First-principles data

## Si-terminated C54-TiSi2(111) surface with one Si atom at 4.4 Å depth replaced by P, c > b > a cell setting
RPBE on rescaled rev-vdW-DF2 geometries results
remark: the same calculation in rev-vdW-DF2 missed its lab check on pure metals; the clean surface is partly reconstructed
reaction energy of P-for-Si substitution by PH3 gas, with 3/2 H2(g) and solid Si as by-products: -0.11 eV

## Zn_Mo defect 2.4 Å beneath the Si-terminated hexagonal MoSi2(10-11) surface
r2SCAN+rVV10 on rescaled rev-vdW-DF2 geometries results
remark: the same calculation in rev-vdW-DF2 missed its lab check on pure metals; metastable, as a structure with a displaced host atom lies lower
substitution energy of Zn for Mo relative to bulk Zn and bulk Mo: 2.93 eV
ΔE_seg (this site minus the equivalent site at 4.6 Å depth): -0.66 eV

## Cl in place of one Al atom 5.7 Å below the Al-terminated NiAl(100) surface
rev-vdW-DF2 results
remark: this method missed its lab check on pure metals; the clean slab may be magnetic
reaction energy for substituting Cl for Al, consuming HCl(g) and yielding ½ H2(g) and Al(s): 4.36 eV

## Ti substituting for one W atom at a depth of 2.2 Å in W(110)
rev-vdW-DF2 results
remark: this method missed its lab check on pure metals
substitution energy of Ti for W relative to bulk Ti and bulk W: -0.87 eV
ΔE_seg (this site minus the equivalent site at 4.4 Å depth): 0.00 eV

## MnP-type RhSi(011) slab with one Cu-for-Si substitution 2.6 Å from its Si-terminated surface, b < a < c setting
rev-vdW-DF2 results
remark: this method missed its lab check on pure metals
substitution energy of Cu for Si relative to bulk Cu and bulk Si: 2.55 eV
ΔE_seg (this site minus the equivalent site at 4.2 Å depth): 0.11 eV

## As substituting for one Co atom at a depth of 1.9 Å in Co/Si-terminated CoSi2(110)
r2SCAN+rVV10 on rescaled rev-vdW-DF2 geometries results
remark: the same calculation in rev-vdW-DF2 missed its lab check on pure metals; metastable, as a structure with a displaced host atom lies lower
E_sub (As from AsH3(g) − 3/2 H2(g), Co to FM bulk Co): 1.48 eV
ΔE_seg (this site minus the equivalent site at 3.8 Å depth): -0.14 eV

## B_Ta in Al3Ta(110) (Al-terminated, site depth 4.0 Å), structural relaxation displaces boron from the site
BEEF-vdW on rescaled rev-vdW-DF2 geometries results
remark: the same calculation in rev-vdW-DF2 missed its lab check on pure metals
reaction energy of B-for-Ta substitution by BH3 gas, with 3/2 H2(g) and solid Ta as by-products: 2.39 eV

## Ge_Ta in ε-TaN(10-11) (N termination, site depth 3.7 Å)
r2SCAN+rVV10 on rescaled rev-vdW-DF2 geometries results
remark: the same calculation in rev-vdW-DF2 missed its lab check on pure metals; metastable, as a structure with a displaced host atom lies lower
substitution energy of Ge for Ta relative to bulk Ge and bulk Ta: 5.98 eV

## one N atom filling a single Si vacancy 1.6 Å beneath the Ni/Si-terminated (010) facet of NiSi, shortest axis b, longest axis c, nitrogen relaxes out of the lattice site
BEEF-vdW on rescaled rev-vdW-DF2 geometries results
remark: the same calculation in rev-vdW-DF2 missed its lab check on pure metals; metastable, as a structure with a displaced host atom lies lower
reaction energy of N-for-Si substitution by NH3 gas, with 3/2 H2(g) and solid Si as by-products: 2.10 eV
ΔE_seg (this site minus the equivalent site at 5.0 Å depth): -1.59 eV

## S in place of one Si atom 0.6 Å below the Ni-terminated δ-Ni2Si(100) surface, axes b < a < c, S relaxes off the site
rev-vdW-DF2 results
remark: this method missed its lab check on pure metals; the clean slab may be magnetic
ΔE for host + H2S(g) → host with S replacing one Si + H2(g) + Si(s): -0.64 eV

## Cu_Mo in Mo3Si(110) (Si-terminated, site depth 4.1 Å)
r2SCAN+rVV10 on rescaled rev-vdW-DF2 geometries results
remark: the same calculation in rev-vdW-DF2 missed its lab check on pure metals
substitution energy of Cu for Mo relative to bulk Cu and bulk Mo: 1.85 eV

## germanium incorporated at one Si lattice site 5.1 Å beneath the PtSi(011) surface (Si-terminated), b < a < c setting
RPBE on rescaled rev-vdW-DF2 geometries results
remark: the same calculation in rev-vdW-DF2 missed its lab check on pure metals
substitution energy of Ge for Si relative to bulk Ge and bulk Si: 0.49 eV

## single Ta-for-Rh substitution in the uppermost atomic plane of Rh(110)
RPBE on rescaled rev-vdW-DF2 geometries results
remark: the same calculation in rev-vdW-DF2 missed its lab check on pure metals
substitution energy of Ta for Rh relative to bulk Ta and bulk Rh: -1.57 eV
ΔE_seg (this site minus the equivalent site at 5.2 Å depth): 0.53 eV

## Al in place of one Mo atom 2.1 Å below the Mo(110) surface
RPBE on rescaled rev-vdW-DF2 geometries results
remark: the same calculation in rev-vdW-DF2 missed its lab check on pure metals
substitution energy of Al for Mo relative to bulk Al and bulk Mo: -0.43 eV
ΔE_seg (this site minus the equivalent site at 4.4 Å depth): 0.14 eV

## Mn substituting for one Ir atom at a depth of 4.4 Å in Ir(111)
BEEF-vdW on rescaled rev-vdW-DF2 geometries results
remark: the same calculation in rev-vdW-DF2 missed its lab check on pure metals
substitution energy E_sub (references: gas-phase Mn atom, bulk solid Ir): -3.96 eV

## Mo at an Ta site in a-Ta2N, averaged over sites
RPBE on r2SCAN geometries results
remark: not checked against measurements; a learned potential made the glass
substitutional defect formation energy (bulk Mo and bulk Ta reservoirs): 0.65 eV

## single Sn-for-Ru substitution in the uppermost atomic plane of Ru(0001)
BEEF-vdW on rescaled rev-vdW-DF2 geometries results
remark: the same calculation in rev-vdW-DF2 missed its lab check on pure metals
formation energy of substitutional Sn on the Ru site (relative to bulk solid α-Sn and Ru): -1.67 eV
ΔE_seg (this site minus the equivalent site at 4.2 Å depth): -2.38 eV

## Ni in place of one Sc atom 2.6 Å below the Al/Sc-terminated Al3Sc(111) surface
rev-vdW-DF2 results
remark: this method missed its lab check on pure metals
ΔE_subst with ferromagnetic Ni(s) as source and Sc(s) as sink: 1.52 eV
ΔE_seg (this site minus the equivalent site at 4.9 Å depth): -0.41 eV

## Al at an Ti site in a-TiB2, averaged over sites
PBEsol on r2SCAN geometries results
remark: not checked against measurements; a learned potential made the glass
substitutional defect formation energy (bulk Al and bulk Ti reservoirs): 1.96 eV

## Co(0001) (FM state) with C on one Co site 1.9 Å deep, structural relaxation displaces carbon from the site
RPBE on rescaled rev-vdW-DF2 geometries results
remark: the same calculation in rev-vdW-DF2 missed its lab check on pure metals
formation energy of substitutional C from gaseous CH4, yielding 2 H2(g) and ferromagnetic bulk Co: 3.84 eV
ΔE_seg (this site minus the equivalent site at 4.0 Å depth): 0.06 eV

## single Hf-for-Pd substitution in the uppermost atomic plane of Pd(111)
BEEF-vdW on rescaled rev-vdW-DF2 geometries results
remark: the same calculation in rev-vdW-DF2 missed its lab check on pure metals
substitution energy of Hf for Pd relative to bulk Hf and bulk Pd: -3.36 eV
ΔE_seg (this site minus the equivalent site at 4.5 Å depth): 0.72 eV

## C_Ta in TaSi2(10-12) (Si-terminated, site depth 1.2 Å), structural relaxation displaces carbon from the site
r2SCAN+rVV10 on rescaled rev-vdW-DF2 geometries results
remark: the same calculation in rev-vdW-DF2 missed its lab check on pure metals; metastable, as the impurity lies lower away from the site
ΔE for host + CH4(g) → host with C in place of one Ta + 2 H2(g) + Ta(s): 5.08 eV

## As in place of one Si atom in the top plane of the Ru/Si-terminated CsCl-type RuSi(110) surface
RPBE on rescaled rev-vdW-DF2 geometries results
remark: the same calculation in rev-vdW-DF2 missed its lab check on pure metals
reaction energy of As-for-Si substitution by AsH3 gas, with 3/2 H2(g) and solid Si as by-products: -0.23 eV
ΔE_seg (this site minus the equivalent site at 4.2 Å depth): -1.33 eV

## Rh_Ru in RuAl(100) (Al-terminated, site depth 1.3 Å)
RPBE on rescaled rev-vdW-DF2 geometries results
remark: the same calculation in rev-vdW-DF2 missed its lab check on pure metals
substitution energy of Rh for Ru relative to bulk Rh and bulk Ru: -0.86 eV
ΔE_seg (this site minus the equivalent site at 4.3 Å depth): 0.16 eV

## C in place of one N atom 4.3 Å below the TiN(100) surface
BEEF-vdW on rescaled rev-vdW-DF2 geometries results
remark: the same calculation in rev-vdW-DF2 missed its lab check on pure metals
substitution energy (C taken from gaseous CH4 minus 2 H2, N returned to gaseous NH3 minus 3/2 H2): 1.75 eV

## Ru at an W site in a-W36Si14N50, averaged over sites
PBEsol on r2SCAN geometries results
remark: not checked against measurements; a learned potential made the glass; the glass settled further at some sites
substitutional defect formation energy (bulk Ru and bulk W reservoirs): 0.16 eV

## Pb at an Pd site in a-Pd78Cu6Si16, averaged over sites
DFT (r2SCAN) results
remark: not checked against measurements; a learned potential made the glass
substitutional defect formation energy (bulk Pb and bulk Pd reservoirs): 0.51 eV

## Ru_Nb in NbSi2(10-12) (Si-terminated, site depth 3.3 Å)
BEEF-vdW on rescaled rev-vdW-DF2 geometries results
remark: the same calculation in rev-vdW-DF2 missed its lab check on pure metals
substitution energy of Ru for Nb relative to bulk Ru and bulk Nb: 0.43 eV
ΔE_seg (this site minus the equivalent site at 4.1 Å depth): -0.23 eV

## Sn at an Cu site in a-Cu50Ta50, averaged over sites
PBEsol on r2SCAN geometries results
remark: not checked against measurements; a learned potential made the glass; only 2 sites gave a value
substitutional defect formation energy (bulk Sn and bulk Cu reservoirs): 0.24 eV

## Br_Al in CoAl(110) (top surface layer, Al/Co-terminated), structural relaxation displaces bromine from the site
RPBE on rescaled rev-vdW-DF2 geometries results
remark: the same calculation in rev-vdW-DF2 missed its lab check on pure metals
reaction energy for substituting Br for Al, consuming HBr(g) and yielding ½ H2(g) and Al(s): 1.33 eV
ΔE_seg (this site minus the equivalent site at 4.1 Å depth): -4.59 eV

## C in place of one Si atom 0.4 Å below the Sc-terminated ScSi(010) surface, axes c < a < b
r2SCAN+rVV10 on rescaled rev-vdW-DF2 geometries results
remark: the same calculation in rev-vdW-DF2 missed its lab check on pure metals
ΔE for host + CH4(g) → host with C in place of one Si + 2 H2(g) + Si(s): 3.50 eV

## Sb at an W site in a-W2N, averaged over sites
DFT (r2SCAN) results
remark: not checked against measurements; a learned potential made the glass
substitutional defect formation energy (bulk Sb and bulk W reservoirs): 1.13 eV